Calculated properties

[MS2] Zr2TiS6, neutral zirconium vacancy defect in a sheet, 27-atom cell (remark: doubtful): ionization potential = 6.70 eV